DFT results

When the reaction Cu(Me-amd)* → Cu(CH3NC(CH3)NCH2)* + H* on Al-terminated θ-CuAl2(001) precovered with 15.7 Al per nm² (1.46 nm² cell, Me-amd: N,N'-dimethylacetamidinate) is calculated with RPBE//rev-vdW-DF2 (remark: the surface itself rearranges; the clean surface was searched harder than the layer; no saddle was found on the path; the clean surface's value is doubtful), the highest energy along the proposed pathway minus the clean-surface value, both relative to the gas phase is 0.08 eV. When the BH3* → BH2* + H* step on iridium(111) carrying 2.5 preadsorbed N,N'-dimethylacetamidinate (Me-amd) ligands per nm² (1.61 nm² cell, Me-amd: N,N'-dimethylacetamidinate) is calculated with rev-vdW-DF2 (remark: this method missed its lab check on clean surfaces' barriers; no saddle was found on the path; the clean surface's cell may differ in width; the clean surface's value is doubtful; further bonds break past the saddle; the top lies below the separated reactants or products), the highest energy along the proposed pathway minus the clean-surface value, both relative to the gas phase is 0.14 eV.